First-principles data

## amorphous HfO2 with 6.7 OH per 100 Å² of surface, HfCl4 adsorbed on a full inhibitor layer of isopropanol (bound by iPrOH + OH* → C3H7O* + H2O; 5.0 per nm²), 1.19 nm² of surface per supercell
optB88-vdW//r²SCAN+rVV10 results
remark: not checked against measurements; one patch of a glass that a learned potential made
molecular adsorption energy, E(surface + molecule) − E(surface) − E(molecule): -0.61 eV

## clean TiN (100) facet, reaction MoCl5 → MoCl4* + Cl* at a full inhibitor layer of octylphosphonic acid (bound by OctPO3H2 → PC8H18O3* + ½ H2; 5.0 per nm²), less one molecule per cell,, 1.78 nm² of surface per supercell
r²SCAN+rVV10 results
remark: not checked against measurements; an unconfirmed saddle; the adsorbed precursor is ionized, so this holds only at about one per cell
activation barrier relative to the adsorbed state: 0.31 eV

## α-cristobalite SiO2(101) with 4.9 Cl per nm², reaction Mo(PhEt)2 → Mo(PhEt)* + PhEt (Mo(PhEt)2 = bis(ethylbenzene)molybdenum), 1.63 nm² cell, gas at 10 Pa
transition-state theory on ωB97M-V//r²SCAN+rVV10 results
remark: r2SCAN+rVV10 missed its lab check on sticking probabilities; a higher saddle may lie on the way; a lower path may exist; an upper limit
base-10 logarithm of the per-site net rate in s⁻¹ at 150 °C, assuming no competing reactions: -23.1
base-10 logarithm of the per-site net rate in s⁻¹ at 250 °C, assuming no competing reactions: -18.8
base-10 logarithm of the per-site net rate in s⁻¹ at 350 °C, assuming no competing reactions: -15.9
base-10 logarithm of the per-site net rate in s⁻¹ at 450 °C, assuming no competing reactions: -13.7

## clean (110) facet of W, reaction Mo(cht)(CO)3 → C10H7MoO3* + H* (by C-H scission; Mo(cht)(CO)3 = tricarbonyl(cycloheptatriene)molybdenum) at a full inhibitor layer of butanethiol (bound by BuSH → C4H9S* + ½ H2; 6.1 per nm²), 1.48 nm² of surface per supercell
rev-vdW-DF2//r²SCAN+rVV10 results
remark: not checked against measurements; from a constrained structure, not a true saddle; its electronic state is in doubt; the inhibitors move aside, over an unknown barrier
activation barrier relative to the adsorbed state: 7.67 eV